Compound & Symmetry & Case & Functional & Remark & Substitutional energy [eV] \\
\hline
ZnBF$_{5}$ & #15 & Ga incorporated on the Zn sublattice, 1 out of 4 & GGA-PBEsol & - & 1.41 \\
CsLiCl2 & P4/nmm & Se substituting for Cl (6-fold site), 1 in 16 & GGA-PBEsol & - & 3.47 \\
braggite (PdPt$_{3}$S$_{4}$) & - & I incorporated on the S sublattice, 1 out of 16 & vdW-DF2 & doubtful: it includes the strain energy of another functional's geometry & 1.77 \\
Nb2GaC MAX phase & P63/mmc & Si substituting for C, 1 in 8 & r2SCAN-L & doubtful: it includes the strain energy of another functional's geometry & 3.20 \\
Y$_{2}$Pd$_{4}$CuGa$_{3}$ & #21 & Li incorporated on the Pd sublattice (site 2 of 3), 1 out of 12 & MACE-MPA-0 (machine-learned potential) & - & 0.86 \\
RbNbS$_{3}$ & #8 & As incorporated on the S sublattice (site 3 of 4), 1 out of 18 & GGA-PBEsol & - & 1.80 \\
Pt4S3Se3Te2 & P1 & Bi substituting for Te (site 1 of 2), 1 in 4 & SevenNet-l3i5 (machine-learned potential) & doubtful: it includes the strain energy of another functional's geometry & 0.21 \\
SrAu$_{3}$Si$_{2}$ & #2 & Sn incorporated on the Si sublattice (6-fold site), 1 out of 8 & OFR2 & doubtful: it includes the strain energy of another functional's geometry & -0.20 \\
anticotunnite magnesium silicide & - & Pb incorporated on the Mg sublattice (12-fold site), 1 out of 16 & LDA & doubtful: it includes the strain energy of another functional's geometry & 0.90 \\
Ca$_{2}$RhNiGe$_{2}$ & #115 & Ag incorporated on the Rh sublattice, 1 out of 4 & GGA-PBEsol & - & 1.16 \\
tetragonal Nb$_{4}$N$_{3}$ & - & Mg incorporated on the Nb sublattice (4-fold site), 1 out of 20 & GGA-PBEsol & - & 1.22 \\
Sn$_{4}$S$_{4}$Se$_{3}$Te & #8 & Ga incorporated on the Sn sublattice (site 3 of 3), 1 out of 8 & LDA & - & 0.18 \\
KCdCl3 & Imma & S substituting for Cl (4-fold site), 1 in 18 & HSE & - & 2.77 \\
L12 ZrRh3 & Pm-3m & Hf substituting for Zr, 1 in 8 & AM05 & doubtful: it includes the strain energy of another functional's geometry & -0.27 \\
stannite-type SnHgCu₂Te₄ & - & P_{Hg} center, 1 of 4 replaced & r²SCAN & - & 2.16 \\
orthorhombic copper zinc silicon sulfide & - & Cd incorporated on the Si sublattice, 1 out of 4 & PET-MAD-S 1.6 (machine-learned potential) & - & 1.50 \\
copper aluminum ditelluride & #122 & Na incorporated on the Al sublattice, 1 out of 8 & HSE & doubtful: it includes the strain energy of another functional's geometry & 1.59 \\
Ti$_{3}$Mn$_{8}$Al & #156 & Hf incorporated on the Ti sublattice (next to 3 Al, 12 Mn and 1 Ti), 1 out of 9 & r²SCAN & - & 0.21 \\
calcium thiosilicate & #70 & Y incorporated on the Ca sublattice, 1 out of 8 & MACE-MPA-0 (machine-learned potential) & - & 0.30 \\
L12 TaCo$_{3}$ & #221 & Be incorporated on the Co sublattice, 1 out of 24 & r²SCAN & - & 0.01 \\
LaRu$_{4}$B$_{4}$ & #86 & Ce incorporated on the La sublattice, 1 out of 4 & vdW-DF2 & - & -0.16 \\
GdLa$_{3}$O & #65 & Lu incorporated on the Gd sublattice, 1 out of 6 & GGA-PBEsol & - & 0.03 \\
AgAl & #42 & Pb incorporated on the Ag sublattice (site 2 of 4), 1 out of 12 & LDA & doubtful: it includes the strain energy of another functional's geometry & 1.35 \\
Sc$_{2}$WBiO$_{8}$ & #65 & N incorporated on the O sublattice (next to 2 Sc and 1 W), 1 out of 16 & mBEEF & doubtful: it includes the strain energy of another functional's geometry & 5.11 \\
PtNi$_{3}$ & #65 & Al incorporated on the Pt sublattice, 1 out of 8 & GGA-PBEsol & - & -1.53 \\
Ti$_{2}$NbRu$_{6}$Al$_{3}$ & #164 & Ta incorporated on the Nb sublattice, 1 out of 4 & PET-OMat-S (machine-learned potential) & - & -0.42 \\
Hf3AlN2 & P63/mmc & Ge substituting for Al, 1 in 8 & HSE & - & -0.23 \\
LuTlS2 & R-3m & In substituting for Tl, 1 in 7 & HSE & doubtful: it includes the strain energy of another functional's geometry & 0.39 \\
Cd2Hg2S3Te & Pm & Cu substituting for Hg (next to 3 S and 1 Te), 1 in 8 & HSE & doubtful: it includes the strain energy of another functional's geometry & 0.58 \\
LaCo2SiP & I4mm & Se substituting for P, 1 in 5 & GGA-PBEsol & - & 0.73 \\
Cu3SbSe4 & I-42m & Li substituting for Cu (site 1 of 2), 1 in 12 & PET-OMat-S (machine-learned potential) & - & -1.50 \\
NbSn$_{3}$S$_{8}$ & #156 & Br incorporated on the S sublattice (site 3 of 8), 1 out of 24 & LDA & doubtful: it includes the strain energy of another functional's geometry & -0.16 \\